Simulation summary

a free-standing (101) film of 8 cation layers cut from polar orthorhombic (Pca21) HfO2, polar axis c, with 1 HCl taken up on each face per 36 Å² cell | r²SCAN+rVV10 (remark: not checked against measurements; it may have no barrier to the lower form; only metastable) | ⟨d_bond⟩ in cation layer 7 from the P+ face 2.106 angstrom | ⟨d_bond⟩ in cation layer 8 from the P+ face 2.118 angstrom
slab model of the orthorhombic Pca21 ZrO2 (110) surface (free-standing, 16 cation layers), bare slab, polar direction along c | r²SCAN+rVV10 (remark: not checked against measurements) | average bond distance in metal layer 7 counting inward from the surface (mean of top and bottom) 2.148 angstrom | average bond distance in metal layer 8 counting inward from the surface (mean of top and bottom) 2.147 angstrom
unsupported 8-cation-layer Hf0.5Zr0.5O2 (011) slab cleaved from the monoclinic P21/c phase, interleaved Hf and Zr planes, both faces modified with 1 NH-for-O replacement(s) each per 38 Å² cell | r²SCAN+rVV10 (remark: not checked against measurements; sensitive to the arrangement of H) | average bond distance in metal layer 7 counting from the face with the higher vacuum energy 2.130 angstrom | average bond distance in metal layer 8 counting from the face with the higher vacuum energy 2.084 angstrom